DFT results

compound	symmetry	case	method	remark	result
rhombohedral Si2CGe	No. 160	(11-20) face, 8.4 Å thin film	r2SCAN meta-GGA	doubtful: the cells may differ in a second way, such as a distortion that only some of them made, so their differences needn't come from the stated change	surface energy 0.67 J/m2
WMo2Si6	Immm	(010) surface, 7.8 Å film	PW91	-	density of states within about 0.2 eV of the Fermi level 0.512 states/eV per atom
triclinic MnSb2Se4	No. 2	neutral antimony interstitial (Sb_i), supercell of 28 atoms	DFT-LDA	not the ground state	net spin moment of the cell 19 μB; largest spin moment on one atom 4.571 μB
monoclinic GaBAl2As2Sb2	No. 8	(010) face, 4.0 Å thin film	DFT (PBEsol)	-	electron affinity 3.97 eV
cubic yttrium germanide (Y4Ge3)	No. 220	arsenic substitutional on germanium (As_Ge), As doping level: 8.33%	r²SCAN+rVV10	-	density of states within about 0.4 eV of the Fermi level 0.528 states/eV per atom
GeSb2SeTe3	R3m	-	HSE06 hybrid DFT	-	calculated band gap 0.49 eV
orthorhombic palladium cobalt iridium silicide (PdCoIr2Si8)	No. 65	iron substitutional on iridium (Fe_Ir), sublattice concentration 1/4	PET-OMat-S (machine-learned potential)	-	substitution energy 0.48 eV
trigonal Cd2SSe	No. 156	(11-20) face, 8.4 Å thin film	PET-MAD-S 1.6 (machine-learned potential)	-	surface energy 0.35 J/m2